First-principles data

Calculations on the (C$_\text{i}$ + C$_\text{Si}$) complex in diamond cubic Si (charge -1, spin 1/2, about C2v symmetry, nucleus: Si with 1 C at 1.89 Å and 3 Si at 2.35 to 2.42 Å, 1.89 Å from the atom with the most spin, mean of 2 alike) with HSE06 yield a local spin population from Voronoi analysis of 0.008 electrons, an integrated s spin density inside the atomic PAW sphere of -0.004 electrons, a N$_p$↑ − N$_p$↓ in the atom's PAW sphere of -0.012 electrons and an integrated d spin density inside the atomic PAW sphere of 0.011 electrons.
With optB88-vdW//r2SCAN+rVV10, we obtain for the reaction O-H* + Ru(C6H6)(chd) → O-Ru(C6H6)(chd·H)* (Ru(C6H6)(chd) = (benzene)(1,3-cyclohexadiene)ruthenium) on OH-terminated amorphous SiO$_2$ (4.1 OH nm⁻²) (A = 1.45 nm² per cell) (remark: not checked against measurements; one patch of a glass that a learned potential made; the slab has a lower form) a ΔE$_{rxn}$ (separated reactants → adsorbed products) of -1.64 eV.
Calculations on a Zn atom (neighbours O at 1.85, 1.86 and 1.90 Å; nearest metal Ga at 3.10 Å; 2.3 Å from the defect) at an O vacancy (charge +2; the missing O was bonded to 2 Ga and 1 Zn; nearest metals Zn at 2.3 Å, Ga at 2.5 Å, Ga at 2.7 Å, In at 3.3 Å and Ga at 3.8 Å) in amorphous InGaZnO4 of low density (5.24 g/cm³) with LAK on r2SCAN geometries (remark: such values missed their lab check; a learned potential made the glass; includes a lasting rearrangement of the glass) yield a C_Q(⁶⁷Zn) of 57.8 MHz and an electric-field-gradient (EFG) asymmetry η of 0.16.
Calculations on a substrate-free layer, 4.03 nm thick, parallel to the (111) plane of cubic Ag (space group Fm$\bar{3}$m, #225) ([1$\bar{2}$1] transport, 17 ML slab, 300 K) with PBEsol on rescaled r2SCAN geometries (remark: not checked against measurements) yield a ballistic conductance per width G/W at -0.2 eV relative to the Fermi level of 42.6 G₀/nm, a ballistic conductance per width G/W at -0.1 eV relative to the Fermi level of 43.3 G₀/nm, a ballistic conductance per width G/W at +0.1 eV relative to the Fermi level of 43.9 G₀/nm and a ballistic conductance per width G/W at +0.2 eV relative to the Fermi level of 44.1 G₀/nm.
Calculations on the Zr$_\text{Al}$ defect in alpha-Al$_2$O$_3$ (space group R$\bar{3}$c, #167) (charge 0, spin 1/2, about C1 symmetry, nucleus: Al with 6 O at 1.84 to 1.97 Å, 3.57 Å from the atom with the most spin) with PBEsol on HSE06 geometries (remark: the sign means little, as η is near 1) yield a ²⁷Al quadrupolar coupling constant of 2.42 MHz.
Calculations on gaseous BF2(OH2) (name: aquadifluoroboron) with ωB97M-V//ωB97X-D3(BJ) (remark: not checked against measurements) yield an IP_vert of 7.93 eV, an AIE of 5.61 eV, a vertical electron affinity of 0.14 eV, an electron affinity (adiabatic, anion in loosely held pieces) of 1.65 eV and a negative-ion vertical detachment energy (ion made up of loosely held fragments) of 2.43 eV.
With HSE06-D3(BJ)//r2SCAN+rVV10, we obtain for the reaction [C2H3O2]* + MoF6 → F* + [C2H3O2]MoF5 at a full inhibitor layer of acetic acid (bound by AcOH + NH2* → C2H3O2* + NH3; 4.3 per nm²), less one molecule per cell, on amorphous Si3N4 with 4.3 NH2 and 4.3 NH per nm² (1.16 nm² cell) (remark: not checked against measurements; its edge-sharing tetrahedra may be unusually reactive; one patch of a glass that a learned potential made; the slab has a lower form) an E(separated products) − E(separated reactants) of 0.00 eV.
Calculations on the reaction [C4H10O3P]H* + Hf(NEtMe)4 → [C4H10O3P]Hf(NEtMe)3* + HNEtMe (Hf(NEtMe)4 = tetrakis(ethylmethylamido)hafnium) at a full inhibitor layer of butylphosphonic acid (bound by BuPO3H2 → PC4H10O3* + ½ H2; 5.7 per nm²) on clean Ru(0001) (A = 1.57 nm² per cell) with rev-vdW-DF2//r2SCAN+rVV10 (remark: not checked against measurements; a lower path may exist; from a constrained structure, not a true saddle; the reference layer relaxed to a lower form) yield a transition-state level, with the zero of energy at the separated reactants of 6.70 eV and an activation barrier relative to the adsorbed state of 7.29 eV.